Calculated properties

When Ni5FeO4(BO3)2 (Pmc2_1) is calculated with r2SCAN+U, the zz component of the Fe electric-field-gradient tensor in its principal axis system is 5.52 ×10²¹ V/m² and the asymmetry parameter η of the Fe EFG tensor is 0.78.
We ran r2SCAN+rVV10 on Nb3VTe6 (P6_322) and found that its zz component of the V electric-field-gradient tensor in its principal axis system is 1.25 ×10²¹ V/m², its asymmetry parameter η of the V EFG tensor is 0.00, its V NQCC (absolute value) is 1.57 MHz, its highest nuclear quadrupole resonance frequency of vanadium is 0.336 MHz, its zz component of the Te electric-field-gradient tensor in its principal axis system is 5.28 ×10²¹ V/m² and its asymmetry parameter η of the Te EFG tensor is 0.72.
When Pb2ZrTiO6 (P4mm) is calculated with r2SCAN meta-GGA, the zz component of the Zr electric-field-gradient tensor in its principal axis system is 7.04 ×10²¹ V/m², the asymmetry parameter η of the Zr EFG tensor is 0.00, the Zr NQCC (absolute value) is 30.0 MHz, the highest nuclear quadrupole resonance frequency of zirconium is 8.99 MHz, the zz component of the Ti electric-field-gradient tensor in its principal axis system is -2.62 ×10²¹ V/m² and the asymmetry parameter η of the Ti EFG tensor is 0.00.
When Na2ScInSe4 (P2/m) is calculated with r2SCAN meta-GGA, the zz component of the Sc electric-field-gradient tensor in its principal axis system is 0.54 ×10²¹ V/m², the asymmetry parameter η of the Sc EFG tensor is 0.06, the Sc NQCC (absolute value) is 2.86 MHz, the highest nuclear quadrupole resonance frequency of scandium is 0.613 MHz, the zz component of the In electric-field-gradient tensor in its principal axis system is 2.88 ×10²¹ V/m² and the asymmetry parameter η of the In EFG tensor is 0.21.
When MgRu6Si5 (Immm) is calculated with r2SCAN meta-GGA, the zz component of the Mg electric-field-gradient tensor in its principal axis system is 0.24 ×10²¹ V/m², the asymmetry parameter η of the Mg EFG tensor is 0.72, the Mg NQCC (absolute value) is 1.16 MHz and the highest nuclear quadrupole resonance frequency of magnesium is 0.320 MHz.
When Sr2PtZn7 (P-4m2) is calculated with r2SCAN meta-GGA, the zz component of the Sr electric-field-gradient tensor in its principal axis system is 0.32 ×10²¹ V/m², the asymmetry parameter η of the Sr EFG tensor is 0.93, the Sr NQCC (absolute value) is 2.33 MHz and the highest nuclear quadrupole resonance frequency of strontium is 0.360 MHz.
When Fe2Pt3Cu2 (Cmmm) is calculated with r2SCAN meta-GGA, the zz component of the Fe electric-field-gradient tensor in its principal axis system is 3.92 ×10²¹ V/m², the asymmetry parameter η of the Fe EFG tensor is 0.54, the zz component of the Cu electric-field-gradient tensor in its principal axis system is -1.73 ×10²¹ V/m², the asymmetry parameter η of the Cu EFG tensor is 0.22, the Cu NQCC (absolute value) is 9.22 MHz and the highest nuclear quadrupole resonance frequency of copper is 4.65 MHz.
We ran r2SCAN meta-GGA on BaIrIn5 (P4/mmm) and found that its zz component of the Ba electric-field-gradient tensor in its principal axis system is 2.32 ×10²¹ V/m², its asymmetry parameter η of the Ba EFG tensor is 0.00, its Ba NQCC (absolute value) is 13.2 MHz and its highest nuclear quadrupole resonance frequency of barium is 6.62 MHz.